Within DFT (PBE), a (110) film of InAs (about 13 Å thick) is found to have an electron affinity of 4.22 eV. A (101)-oriented surface of tetragonal vanadium diantimonide (VSb<sub>2</sub>) (space group I4/mcm) (4.2 Å film) was studied in DFT (PBEsol), where its surface energy σ equals 0.95 J m⁻².